{"compound": "amorphous InGaZnO_x (In/Ga/Zn molar ratio 3/2/1)", "system": "Ga atom (bonded to 5 O; 3.95 Å from the defect) at interstitial H (charge +1; as a hydroxyl; nearest metals Ga at 2.4 Å, In at 2.6 Å, Zn at 2.6 Å, Ga at 2.8 Å and In at 3.1 Å)", "method": "LAK on r2SCAN geometries", "remark": "such values missed their lab check; a learned potential made the glass", "C_Q(⁷¹Ga) [MHz]": -12.4}
{"compound": "inward diffusion of N at the Ru(10-10) surface", "system": "1.4 N atoms/nm², from its most stable site on the surface to that up to 2.15 Å deep", "method": "rev-vdW-DF2", "overall activation energy (no ZPE) [eV]": 1.58, "ΔE_ZPE (transition state minus initial state) [eV]": -0.01, "frequency prefactor evaluated at 300 °C [s⁻¹]": 6.2e+12}